Computed values

1. low-density a-InGaZnO₄ (ρ = 4.75 g/cm³), O atom (bonded to 1 Ga and 2 Zn; 3.24 Å from the defect) at an O vacancy (charge +2; the missing O was bonded to 1 In, 1 Ga and 1 Zn; nearest metals Zn at 2.0 Å, In at 2.3 Å, Ga at 2.9 Å, Zn at 3.2 Å and Ga at 3.3 Å): r²SCAN (remark: such values missed their lab check; a learned potential made the glass) ¹⁷O C_Q 4.47 MHz, EFG asymmetry parameter η 0.07
2. trigonal molybdenum(IV) chloride [P3̄1m]: r2SCAN+rVV10//rev-vdW-DF2 (remark: not checked against measurements; has imaginary modes; open d shells are described poorly without a U) formation energy per atom -1.1 eV/atom; vs observed: MoCl4 (α): formation enthalpy = -479.5 kJ/mol (298.15 K)
3. amorphous SiO₂ surface with an OH density of 4.1 nm⁻², HfCl4 adsorbed on a full inhibitor layer of CF3COOH (bound by CF3COOH + OH* → C2O2F3* + H2O; 3.4 per nm²), supercell area of 1.45 nm²: transition-state theory on HSE06-D3(BJ)//r2SCAN+rVV10 (remark: not checked against measurements; one patch of a glass that a learned potential made; the slab has a lower form; with estimated vibrations) Arrhenius activation energy of molecular desorption at 250 °C 0.62 eV, log10 of the rate coefficient for molecular desorption in s⁻¹ at 150 °C 10.5, log10 of the rate coefficient for molecular desorption in s⁻¹ at 250 °C 11.9, log10 of the rate coefficient for molecular desorption in s⁻¹ at 350 °C 12.8
4. hydrogen-terminated Si₀.₅Ge₀.₅ (100)-(2×1) with singly capped dimer atoms, modified by adding 3.3 × 10¹⁴ cm⁻² of HCl, recoil ejection of GeH2 from the surface, GeH₂ recoiling as a unit along the outward normal, bound to the surface by 2 Ge–Ge bonds, its Ge initially 3.37 Å below the uppermost atom, 1.22 nm² supercell at 0 K: r2SCAN molecular dynamics (remark: not checked against measurements) threshold recoil energy 5.00 eV, recoil-threshold to frozen-atom-removal energy ratio 1.17
5. hydroxylated monoclinic HfO2(-111), with 2.3 terminal OH and 2.3 bridging OH per nm², reaction O-H* + AlMe2Cl → O-AlMeCl* + CH4 (first ligand exchange), 1.31 nm² cell: r2SCAN+rVV10 (remark: this method missed its lab check on barriers) activation energy E_a measured from the adsorbed state 0.66 eV, transition-state energy relative to the separated reactants -2.00 eV, E_a,rev (from adsorbed products) 1.64 eV
6. AlCl3 adsorbed on Si(111), with one H on each top Si atom, coverage 0.87 per nm², intact: RPA@PBEsol//r2SCAN+rVV10 (remark: not checked against measurements; counts from the monomer, though the vapour can be largely dimers) adsorption energy, negative when adsorption is favourable -0.50 eV
7. Ir(111) with one fcc-bound O atom per four top-layer Ir atoms (2×2 periodicity), surface Ir atom (bonded to 9 Ir, and to C and Al of the adsorbate; 1.0 Å below the adsorbate-free surface's top heavy atom) beside reacted AlEt3 (split into C4H10Al (on Ir and O) and C2H5 (on O)), adsorbate coverage of 0.98 per nm²: r2SCAN ΔSCF on r2SCAN+rVV10 geometries (remark: its lab check passed, but had no case like this; other products may be lower) Ir 4f7/2 core-electron binding energy (CEBE) from E_F on a scale anchored to one measured line 60.40 eV, Ir 4f7/2 binding energy shift relative to the substrate peak -0.41 eV, Ir 4f7/2 XPS shift due to initial-state effects, measured from the substrate's own peak -0.59 eV, screening component of the substrate-referenced iridium 4f7/2 binding-energy shift 0.18 eV
8. O-covered Ru(0001) (1.0 O atoms per nm² on the terrace), etch step *RuO + *O → RuO2(g) (the Ru is an adatom, and takes O from the terrace), cell area 1.01 nm²: r2SCAN+rVV10 (remark: not checked against measurements; a higher saddle may lie on the way; a structure isn't fully relaxed; its electronic state is in doubt; the open-shell product is less sure; the saddle may be that of another motion) overall barrier height with desorption, max(E_j − E_i) for state j after state i 5.73 eV
9. gas-phase dissociative electron attachment e⁻ + Mo(OMe) → Mo + OCH3⁻: B2GP-PLYP-D3(BJ)//ωB97X-D3(BJ) (remark: not checked against measurements) 0 K thermochemical threshold energy 1.64 eV
10. the reaction MoO(acac)2(OH)* → MoO(acac)2* + OH* on Mo(110), acac: acetylacetonate: RPBE//rev-vdW-DF2 activation energy from the adsorbed reactant 0.56 eV
11. a-GaZnO (Ga:Zn = 2:1), Zn atom (bonded to 4 O; 3.83 Å from the defect) at interstitial H (charge -1; as H on metal; nearest metals Zn at 1.6 Å, Zn at 1.7 Å, Zn at 2.4 Å, Zn at 2.8 Å and Ga at 3.5 Å): r²SCAN (remark: such values missed their lab check; a learned potential made the glass; usually not the lowest form at this charge; includes a lasting rearrangement of the glass) ⁶⁷Zn NMR quadrupolar coupling parameter C_Q 33.4 MHz, EFG asymmetry parameter η 0.32
12. gaseous Si(CH2Ph)Cl3, name: (benzyl)trichlorosilane: PBE0-D3(BJ)//ωB97X-D3(BJ) (remark: this method's mean absolute error is over its lab check's limit) adiabatic electron affinity E_ea 0.52 eV
13. amorphous Al2O3 with 7.2 OH per nm², reaction O-H* + MoCl5 → O-MoCl4* + HCl at a full inhibitor layer of iodoethane (bound by EtI + H* → C2H5* + HI; 4.5 per nm²), less one molecule per cell,, 1.11 nm² cell: optB88-vdW//r2SCAN+rVV10 (remark: not checked against measurements; one patch of a glass that a learned potential made; the slab has a lower form) transition-state energy relative to the separated reactants -0.10 eV, activation barrier relative to the adsorbed state 0.77 eV, ΔE_TS, inhibited minus uninhibited surface, each at its best site 1.13 eV, ΔE_rxn (separated reactants → adsorbed products) -1.08 eV, ΔE, separated reactants → separated products -0.81 eV
14. amorphous indium gallium zinc oxide (In:Ga:Zn = 10:1:1 in atomic ratio) with interstitial oxygen, at a site where it rests at charge 0 as a peroxide ion, with O bonded to In at 2.28 Å, In at 2.28 Å, and O bonded to Ga at 1.92 Å, In at 2.23 Å, In at 2.60 Å, Fermi level at the conduction band minimum, against ½O2: HSE06 (remark: a learned potential made the glass; not checked against measurements, and a related check on crystals missed; a single hole may be bound too weakly; one site in one model; includes a lasting rearrangement of the glass) formation energy in charge state -1 0.68 eV
15. 4H-SiC [P63mc], W on C's site, 4H polytype, hexagonal (h) C site, neutral, W relaxed off the site, like an interstitial beside a vacancy, 1e20 defects/cm³: PBEsol (partly with r2SCAN force constants) + T-matrix and Boltzmann transport (remark: the same calculation in r2SCAN missed its lab check; from a small supercell, whose images affect the defect strongly) phonon thermal conductivity normal to the c-axis at room temperature 96.7 W/(m K), lattice thermal conductivity along the c axis at room temperature 90.8 W/(m K)
16. gaseous Ir(hfac)(C2H4), name: (ethylene)(hexafluoroacetylacetonato)iridium: binary-encounter-Bethe (BEB) theory on Hartree-Fock orbitals with an ωB97M-V threshold (remark: not checked against measurements; Hartree-Fock's electronic state may differ from DFT's) electron-impact TICS at 8 eV 0.0360 Å², electron-impact TICS at 10 eV 0.405 Å², electron-impact TICS at 12 eV 1.30 Å², electron-impact TICS at 15 eV 3.10 Å², electron-impact TICS at 20 eV 6.68 Å², electron-impact TICS at 30 eV 14.2 Å²